amorphous In-Ga-Zn oxide (In:Ga:Zn = 5:1:3), O atom (neighbours Ga at 1.86 Å (which has 4 O), Zn at 1.93 Å (4 O), In at 2.03 Å (6 O); 3.53 Å from the defect) at interstitial H (charge -1; as H on metal; nearest metals Zn at 1.7 Å, Ga at 1.7 Å, Zn at 2.8 Å, Zn at 2.9 Å and Ga at 3.1 Å); DFT (r2SCAN) (remark: such values missed their lab check; a learned potential made the glass; usually not the lowest form at this charge; includes a lasting rearrangement of the glass); ¹⁷O quadrupole coupling constant (C_Q) 5.18 MHz; asymmetry parameter η of the electric field gradient tensor 0.39
anatase-type TiO2 with Hf occupying 2 of the Ti sites in 8 formula units, single SQS, zero stress, space group C2/m, ideal anatase axes with a ≤ b; r²SCAN+rVV10 (remark: this method missed its lab check; functionals give different space groups); soft-mode frequency (E ∥ a) 106 cm^-1; soft phonon frequency for polarization along b 56 cm^-1; c-axis soft-mode frequency 311 cm^-1; fractional soft-mode contribution to ε_ion along a 0.56; fraction of the b-axis ionic permittivity due to the soft mode 0.12; proportion of the ionic dielectric response along c arising from the soft phonon 0.56
ordered Hf0.5Zr0.5O2 (Pc), complex of F at the O position and a H interstitial defect, polar orthorhombic phase, Hf and Zr in alternate (001) planes, charge +1, spin 1/2, on the O site with 1 Hf and 2 Zr at a mean 2.11 Å, about C1 symmetry, nucleus: Zr with 7 O at 2.07 to 2.21 Å, 3.34 Å from the atom with the most spin; hybrid DFT (HSE06) (remark: hardly checked against measurements for such a metal; this charge is never the stable one; much of the isotropic part may be the PAW potential's error; the isotropic part is numerically unsure by about 3 MHz; the orbital term is left out, and may be large; the isotropic part lacks core polarization); isotropic hyperfine parameter a for zirconium-91 16.1 MHz
HCHO on Si(111) whose top Si atoms each carry one H, undissociated, 0.87 molecules/nm²; rev-vdW-DF2//r²SCAN+rVV10 (remark: not checked against measurements); binding energy to the surface (negative if bound) -0.14 eV